First-principles data

r2SCAN gives Ni4Ag3In3 (space group P-3m1) a lattice constant a of 4.290 Å and a lattice constant c of 10.42 Å. r2SCAN+SOC predicts that neutral H in an interstitial position (H<sub>i</sub>) in LaAu<sub>10</sub>Ag<sub>2</sub> (space group #2) (26-atom cell) has a density of states within about 0.4 eV of the Fermi level of 0.297 states/eV per atom. r2SCAN-L predicts that a Mg dopant on a Ni site (Mg<sub>Ni</sub>) in rhombohedral La<sub>2</sub>MnNiO<sub>6</sub> (space group #148) (1 in 4) has a net spin moment of the cell of 18 μB and a largest spin moment on one atom of 2.853 μB. MACE-MPA-0 (machine-learned potential) gives an ordered Hf<sub>0.75</sub>Zr<sub>0.25</sub>Fe(110) slab (space group #123) (8.8 Å film) a surface energy of 1.90 J/m2. HSE06 predicts that a neutral Ru-on-Ga antisite defect (Ru<sub>Ga</sub>) in VRu<sub>2</sub>Ga (space group #225) (32-atom cell) has a density of states within about 0.4 eV of the Fermi level of 0.232 states/eV per atom. TM gives a Pb dopant on a Ga site (Pb<sub>Ga</sub>) (site 1 of 8) in ordered GaTe<sub>0.125</sub>Se<sub>0.625</sub>S<sub>0.25</sub> (space group #6) (1 in 32) (remark: doubtful: it includes the strain energy of another functional's geometry) a substitution energy of 1.84 eV. HSEsol predicts that the (110) surface of HfZrAuAg (space group P4mm) (9.8 Å film) has a calculated band gap of 0.00 eV. r2SCAN predicts that C substituting for N (site 6 of 8) in Sc4GaAl3N8 (space group Cm) (1 in 24) has a net spin moment of the cell of 1 μB and a largest spin moment on one atom of 0.535 μB. HSE06 gives As substituting for P in KH2CoPO5 (space group Pmn21) (1 in 4) a calculated widest gap near the Fermi level of 4.549 eV, a calculated gap between filled and empty levels of 4.549 eV, a net spin moment of the cell of 12 μB and a largest spin moment on one atom of 2.716 μB. r2SCAN+D3(BJ)-ATM+SOC predicts that the neutral Se vacancy (V<sub>Se</sub>) (next to 2 Pd and 1 Sn) in a sheet of PdSnSe<sub>4</sub> (36-atom cell, from the pure elements) (remark: doubtful: it includes the strain energy of another functional's geometry) has a formation energy of 1.28 eV. SevenNet-0 (machine-learned potential) gives P substituting for O (site 5 of 8) in BaHf2O5 (space group C2/m) (1 in 30) a substitution energy of 6.28 eV. LDA gives the (110) surface of SrLaCoH6 (space group F-43m) (5.1 Å film) (remark: doubtful: it includes the strain energy of another functional's geometry) a surface energy of 0.93 J/m2. r2SCAN+rVV10 predicts that neutral O in an interstitial position (O<sub>i</sub>) in LaFe<sub>3</sub>Ge<sub>2</sub> (space group #194) (36-atom cell) (remark: doubtful) has a net spin moment of the cell of 42.44 μB. PET-OMat-S (machine-learned potential) gives InAu<sub>2</sub>Sb (space group #51) a volume of 24.0 Å³/atom. optB88-vdW predicts that a K<sub>2</sub>PdS<sub>2</sub>(100) slab (space group #71) (10.8 Å film) (remark: doubtful: it includes the strain energy of another functional's geometry) has a surface energy of 1.00 J/m2. rSCAN predicts that the neutral Ir vacancy (V<sub>Ir</sub>) in IrAsTe (space group #31) (24-atom cell, from the pure elements) (remark: doubtful: it includes the strain energy of another functional's geometry) has a formation energy of 3.32 eV. PET-OMat-S (machine-learned potential) gives a MgTe(010) slab (space group #59) (7.0 Å film) a surface energy of 0.24 J/m2. HSE06 predicts that InAl<sub>6</sub>P<sub>4</sub>As<sub>3</sub> (space group #160) has a lattice constant a of 3.976 Å and a lattice constant c of 68.23 Å. PET-OMAD-S+D3(BJ) (machine-learned potential) predicts that CdZn<sub>2</sub>Se<sub>2</sub>Te (space group #156) has a shear modulus (Hill average) of 20.07 GPa, a Young's modulus (Hill average) of 53.99 GPa, an elastic constant C11 of 89.20 GPa, an elastic constant C12 of 42.96 GPa, an elastic constant C13 of 39.08 GPa and an elastic constant C33 of 102.0 GPa. r2SCAN gives Ca5Mg (space group P-6m2) a formation energy of 0.04 eV/atom. r2SCAN+rVV10 predicts that a Rh dopant on a Si site (Rh<sub>Si</sub>) (site 2 of 2) in SiSe<sub>2</sub> (space group #14) (1 in 8) (remark: doubtful: it includes the strain energy of another functional's geometry) has a substitution energy of 1.88 eV. PBEsol predicts that the (100) surface of CsKS (space group P4/nmm) (15.1 Å film) has an electron affinity of 1.14 eV. MS-B86bl predicts that a Mg dopant on an Al site (Mg<sub>Al</sub>) (site 4 of 6) in GaAl<sub>3</sub>N<sub>3</sub>P (space group #8) (1 in 18) (remark: doubtful: it includes the strain energy of another functional's geometry) has a substitution energy of 0.63 eV. PET-OMat-S (machine-learned potential) gives an Au dopant on an Al site (Au<sub>Al</sub>) in Mn<sub>2</sub>CoAl (space group #216) (1 in 8) a substitution energy of 2.40 eV. PBEsol predicts that an In dopant on a Ta site (In<sub>Ta</sub>) in Sr<sub>2</sub>ZrTaO<sub>6</sub> (space group #2) (1 in 4) has a density of states within about 0.4 eV of the Fermi level of 0.157 states/eV per atom. PBEsol gives a Hf dopant on a Zr site (Hf<sub>Zr</sub>) in ordered Zr<sub>0.5</sub>Ti<sub>0.5</sub>PdCuIn (space group #115) (1 in 4) a substitution energy of 0.17 eV. r2SCAN predicts that an In dopant on a Bi site (In<sub>Bi</sub>) in a sheet of Pd<sub>5</sub>BiSe<sub>2</sub> (1 in 4) has a lattice constant a of 4.115 Å, a height between the outermost atoms of 6.770 Å, a mean distance from the doped site to its 12 nearest neighbours of 2.844 Å and a change in area per atom of -2.862 %. r2SCAN+SOC gives a Hf<sub>2</sub>Mo<sub>3</sub>Si<sub>4</sub>(010) slab (space group #14) (10.0 Å film) a work function of 3.79 eV. PBEsol gives Ta<sub>2</sub>Cu<sub>3</sub>Ga (space group #10) (remark: doubtful: it relaxed to a cell whose proportions differ from the given one's by over 8%) a density of states within about 0.4 eV of the Fermi level of 0.740 states/eV per atom. HSE12 gives V<sub>4</sub>NiGa (space group #65) a density of states within about 0.2 eV of the Fermi level of 0.458 states/eV per atom. HISS gives CaRuFeSi<sub>2</sub> (space group #119) (remark: doubtful: the cells may be in different spin or electronic states, so their differences needn't come from the stated change) a density of states within about 0.4 eV of the Fermi level of 0.392 states/eV per atom. vdW-DF-C09 predicts that CaRh3GaGe (space group P-6m2) has a density of states within about 0.4 eV of the Fermi level of 0.492 states/eV per atom.